{"compound": "Lu2Si2O7", "space_group": "C2/m", "method": "r2SCAN", "average distance between Si and its 4 nearest neighbours [Å]": 1.630}
{"compound": "Cu4Zn2SiGeS8", "space_group": "Amm2, no. 38", "method": "r2SCAN", "average distance between Si and its 4 nearest neighbours [Å]": 2.156}
{"compound": "Mg8SiGe3O16", "space_group": "Pm", "method": "r2SCAN", "average distance between Si and its 4 nearest neighbours [Å]": 1.647, "average distance between Ge and its 4 nearest neighbours [Å]": 1.763}
{"compound": "Zn2SiGeAs4", "space_group": "Ama2, no. 40", "method": "r2SCAN", "average distance between Si and its 4 nearest neighbours [Å]": 2.378}
{"compound": "SiGe3C4", "space_group": "Cm, no. 8", "method": "HSE06", "average distance between Si and its 4 nearest neighbours [Å]": 1.906, "average distance between Ge and its 4 nearest neighbours [Å]": 1.968}
{"compound": "Sn2SiGe3Se12", "space_group": "P1, no. 1", "method": "HSE06", "average distance between Si and its 4 nearest neighbours [Å]": 2.280}
{"compound": "Mg4Ti2SiGeN8", "space_group": "Pm, no. 6", "method": "HSE06", "average distance between Si and its 4 nearest neighbours [Å]": 1.764, "average distance between Ge and its 4 nearest neighbours [Å]": 1.862}
{"compound": "Na4MgSi2Se6", "space_group": "C2, no. 5", "method": "HSE06", "average distance between Si and its 4 nearest neighbours [Å]": 2.286}
{"compound": "Cu4SiGeSe6", "space_group": "Cm, no. 8", "method": "HSE06", "average distance between Si and its 4 nearest neighbours [Å]": 2.304, "average distance between Ge and its 4 nearest neighbours [Å]": 2.397}
{"compound": "SiGeS2Se2", "space_group": "P2_1, no. 4", "method": "HSE06+D3", "average distance between Si and its 4 nearest neighbours [Å]": 2.201, "average distance between Ge and its 4 nearest neighbours [Å]": 2.292}
{"compound": "Cu2In2SiGeSe8", "space_group": "C2, no. 5", "method": "HSE06", "average distance between Si and its 4 nearest neighbours [Å]": 2.283, "average distance between Ge and its 4 nearest neighbours [Å]": 2.367}
{"compound": "LaIr2SiGe", "space_group": "I2_12_12_1, no. 24", "method": "r2SCAN", "average distance between Si and its 4 nearest neighbours [Å]": 2.461}
{"compound": "SiGe5O12", "space_group": "Cm, no. 8", "method": "r2SCAN", "average distance between Si and its 4 nearest neighbours [Å]": 1.619, "average distance between Ge and its 4 nearest neighbours [Å]": 1.736}